- gaseous HfBr⁺, singlet, cation of: hafnium monobromide: ωB97X-D3(BJ) d(Hf–Br) 2.344 Å
- interstitial H at the coincidence interface of Al-terminated θ-CuAl2(001) with O-terminated α-quartz SiO2(0001), one impurity atom per 1.08 nm², near-coincidence match of 3:5 surface cells, in-plane rotation 15°, misfit accommodated by straining SiO₂ 3.5% and -0.4%: PBEsol (remark: the same calculation in r2SCAN missed its lab check; an idealized interface, with no sites tried inside the SiO2; the partner has distorted; the conductor would break within itself first; the fracture surfaces are metastable; the bare oxygen-rich face may have a lower form) change in ideal work of separation per segregant atom, Rice-Wang thermodynamic model, segregant on the CuAl₂ fracture surface (negative if embrittling) 0.25 eV